Computed values

## monoclinic Ti2Mg2Se5 in C2/c, No. 15
r²SCAN+rVV10 results
calculated density: 4.72 g/cm^3
energy relative to the most stable decomposition products: 63 meV/atom
cohesive energy per atom: 4.35 eV/atom

## Hf3In2Ga in P63/mmc
r²SCAN results
calculated density: 10.86 g/cm^3
energy relative to the most stable decomposition products: 190 meV/atom
cohesive energy per atom: 4.64 eV/atom
total density of states (TDOS) at EF: 0.61 per eV per atom

## NiIn2O5 in Pnma
r²SCAN+U results
calculated density: 6.87 g/cm^3
energy relative to the most stable decomposition products: 130 meV/atom

## monoclinic HfNiY3N5 in Cm, No. 8
r²SCAN results
calculated density: 7.53 g/cm^3
energy relative to the most stable decomposition products: 1 meV/atom
cohesive energy per atom: 6.35 eV/atom

## SrTa2S6 in P21/c, no spin
r²SCAN results
calculated density: 4.95 g/cm^3
cohesive energy per atom: 5.34 eV/atom

## monoclinic magnesium scandium sulfide in C2/m, No. 12
PBEsol results
calculated density: 3.10 g/cm^3
energy relative to the most stable decomposition products: 33 meV/atom

## orthorhombic TiHfAg2O5 in Cmm2, No. 35
r²SCAN results
calculated density: 7.01 g/cm^3
energy relative to the most stable decomposition products: 72 meV/atom
cohesive energy per atom: 5.80 eV/atom

## Ni2SeS in Pmmn
r²SCAN+rVV10 results
calculated density: 6.38 g/cm^3
energy relative to the most stable decomposition products: 6 meV/atom
cohesive energy per atom: 4.33 eV/atom

## triclinic AlSi3 in P-1, No. 2
r²SCAN results
calculated density: 2.33 g/cm^3
energy relative to the most stable decomposition products: 84 meV/atom
cohesive energy per atom: 4.32 eV/atom
total density of states (TDOS) at EF: 0.10 per eV per atom

## hexagonal Ga4MnV7N4 in P63mc, No. 186
r²SCAN results
calculated density: 6.63 g/cm^3
cohesive energy per atom: 4.97 eV/atom
total density of states (TDOS) at EF: 0.488 per eV per atom

## monoclinic CoSiTe4 in C2/c, No. 15
r²SCAN+rVV10 results
calculated density: 6.80 g/cm^3
energy relative to the most stable decomposition products: 76 meV/atom
cohesive energy per atom: 3.40 eV/atom
total density of states (TDOS) at EF: 0.43 per eV per atom

## tetragonal Hf2Sb in I4/mmm, No. 139
r²SCAN results
calculated density: 12.13 g/cm^3
energy relative to the most stable decomposition products: 24 meV/atom
cohesive energy per atom: 5.63 eV/atom
total density of states (TDOS) at EF: 0.59 per eV per atom

## Chevrel phase InMo6Se8 in R-3
r²SCAN results
calculated density: 6.74 g/cm^3
energy relative to the most stable decomposition products: 32 meV/atom
cohesive energy per atom: 4.34 eV/atom
total density of states (TDOS) at EF: 0.63 per eV per atom

## monoclinic Mo2Sr3O7 in C2/c, No. 15
r²SCAN+U results
calculated density: 5.68 g/cm^3
energy relative to the most stable decomposition products: -3 meV/atom

## monoclinic ScPmSiO5 in C2/c, No. 15
r²SCAN+rVV10 results
calculated density: 4.84 g/cm^3
energy relative to the most stable decomposition products: 18 meV/atom

## triclinic SrRu2SiBi2 in P-1, No. 2
r²SCAN results
calculated density: 8.10 g/cm^3
energy relative to the most stable decomposition products: 95 meV/atom
cohesive energy per atom: 4.42 eV/atom
total density of states (TDOS) at EF: 0.46 per eV per atom